Na–Pt pair (neutral atoms, isolated), b = 0 trajectory on the lowest electronic state found, as a function of relative translational energy by scalar-relativistic Hartree-Fock (remark: not checked against measurements; lacks spin-orbit coupling, which matters here) → distance of closest approach (at 1 eV) 2.015 Å, distance of closest approach (at 3 eV) 1.827 Å, distance of closest approach (at 10 eV) 1.534 Å, distance of closest approach (at 30 eV) 1.276 Å, distance of closest approach (at 100 eV) 1.004 Å
AbA/CaC/AbA-stacked 3-layer WS2, stacking order: bottom → top, anions: uppercase by HSE06 on r2SCAN+rVV10 geometries (remark: not checked against measurements) → share of the conduction band minimum on layer 2 from the bottom 100 %, share of the conduction band minimum on layer 3 from the bottom 0.00 %
amorphous Ga2O3, O atom (bonded to 3 Ga; 2.46 Å from the defect) at an O vacancy holding one H (charge -1; as H on metal; the missing O was bonded to 3 Ga; nearest metals Ga at 1.3 Å, Ga at 1.6 Å, Ga at 2.6 Å, Ga at 3.5 Å and Ga at 3.5 Å) by DFT-r2SCAN (remark: such values missed their lab check; a learned potential made the glass; metals trap two of the electrons, and in HSE06 such forms are almost never as stable as charge +1) → quadrupole coupling C_Q of ¹⁷O 4.39 MHz, field-gradient asymmetry η 0.56
CoCl2(10-14), reaction Co* + Cl* + H2(g) → CoH* + HCl(g) at a top Co atom (originally bonded to 5 Cl), 1.49 nm² cell by HSE06-D3(BJ)//r2SCAN+rVV10 (remark: not checked against measurements; another spin state is close in energy) → reaction energy of the ligand's uptake 1.79 eV
amorphous InGaZnO4 quenched at 3 K/ps, O atom (bonded to 1 Ga and 2 Zn; 3.97 Å from the defect) at an O vacancy holding two H (charge +2; as one H on metal and a hydroxyl; the missing O was bonded to 2 In and 1 Ga; nearest metals Ga at 1.9 Å, In at 2.0 Å, In at 2.3 Å, Ga at 3.3 Å and Zn at 3.6 Å) by DFT-r2SCAN (remark: not checked against measurements; a learned potential made the glass; without the cell's charged background, about 0.2 eV higher per unit of positive charge; with the core hole its sign may differ) → initial-state O 1s binding-energy shift (relative to its element's mean in the defect-free film) -0.30 eV, initial-state O 1s binding-energy shift (relative to the same atom without the defect) -0.02 eV
Ge–Ru pair (neutral atoms, isolated), spin-polarized (unrestricted), lowest state found by scalar-relativistic CCSD(T) (remark: unlike r2SCAN's) → net number of unpaired spins (1.5 Å apart) 0.00
layered hexagonal ZnO doped with 50 cat% Mg, held flat, epitaxially strained to the (0001) plane of the wurtzite phase at +2% biaxial strain, single Zn24Mg24O48 SQS by HSE06 on r2SCAN+rVV10 geometries (remark: not checked against measurements) → energy relative to the wurtzite film 101.7 meV per formula unit
Pca2₁ ZrO2 with 3.12% Sr on cation sites, compensated by vacancies on 1.56% of O sites, +3% biaxially strained (111) film, disorder represented by a single Zr31SrO63 SQS, concerted polarization flip, polar and spacer layers exchanging roles by DFT (LDA) (remark: not checked against measurements) → switching barrier 17.1 meV per formula unit, energy of the reversed state relative to the start, with the dopants left in place 9.7 meV per formula unit, spontaneous polarization (half the charge switched along c) 41.9 μC/cm²
isolated TiO2(001) slab of 6 cation layers cleaved from bulk anatase (I41/amd), cell: 2×2, cell area: 57 Å², NH3 uptake: 1 per face per cell by LDA on r2SCAN+rVV10 geometries (remark: not checked against measurements; sensitive to the arrangement of H) → magnitude of the difference between its faces' vacuum levels 0.00 eV
an interstitial O2 molecule in amorphous In-Ga-Zn oxide (In:Ga:Zn = 5:1:6), at a site beside a void where it rests at charge 0 as a triplet O2 molecule, with O bonded to Zn at 2.41 Å, and O bonded to Zn at 2.44 Å, Zn at 2.47 Å by HSE06 (relaxed in HSE06) (remark: a learned potential made the glass; not checked against measurements, and a related check on crystals missed; one site in one model) → transition level below conduction band (0/-2) 0.38 eV, transition level below conduction band (0/-1) 0.65 eV, transition level below conduction band (-1/-2) 0.11 eV
gas-phase reaction GaI3 + HF → GaFI2 + HI by transition-state theory on CCSD(T)//PBE0-D3(BJ) (remark: not checked against measurements; the saddle lies below the separated products; the barrier from the reactants' complex may be much higher) → log10 of the rate per molecule in s⁻¹ under 100 Pa of the co-reactant (200 °C) -1.5, log10 of the rate per molecule in s⁻¹ under 100 Pa of the co-reactant (300 °C) -0.7, log10 of the rate per molecule in s⁻¹ under 100 Pa of the co-reactant (400 °C) 0.0
gas-phase dissociative ionization e⁻ + C6H5F → C6H4F⁺ (SMILES Fc1[c]cccc1) + H + 2 e⁻, parent molecule: fluorobenzene by B2GP-PLYP-D3(BJ)//ωB97X-D3(BJ) (remark: this method's mean absolute error is over its lab check's limit) → thermochemical threshold energy at 0 K 13.83 eV
interstitial B at the Σ7 (321)[-111] symmetric tilt grain boundary in CsCl-type RuAl, 3.0 solute atoms per nm² by r2SCAN + Landauer transport (remark: this method missed its lab check on pure metals' clean boundaries; the solute changed the boundary's structure; may not be converged) → specific resistance added to the clean boundary's 0.17 fΩ m², specific resistance 1.29 fΩ m², mean electron reflection probability 63.9 %, Landauer conductance per area 0.4944 ×10¹⁵ S/m²
Te-alloyed polar Pca2₁ ZrO2 with Te on 12.5% of cation sites, σ = 0, Zr28Te4O64 SQS (one configuration), homogeneous P reversal through Pbcm, O anions traversing the metal planes by DFT (LDA) (remark: the same calculation in r2SCAN+rVV10 missed its lab check; real films switch at far lower fields) → intrinsic coercive field from the path's steepest slope (forward) 17.1 MV/cm, intrinsic coercive field from the path's steepest slope (backward) 17.1 MV/cm
monoclinic HfO2 (P21/c), Ni on Hf's site, charge 0, spin 1, about C1 symmetry, nucleus: O with 1 Ni at 2.08 Å and 3 Hf at 2.09 to 2.20 Å, 2.08 Å from the atom with the most spin by r2SCAN on HSE06 geometries (remark: the ground state is unsure) → quadrupole coupling eQVzz/h of ¹⁷O -2.02 MHz, net spin on the atom (in its Voronoi cell) 0.084 electrons
NH4⁺ = NH3 + H⁺ in aqueous solution by ωB97M-V/C-PCM//B3LYP-D4 with no outer waters and a literature proton hydration energy (remark: the same calculation in ωB97M-V/SMD missed its lab check) → pKa at 25 °C 4.5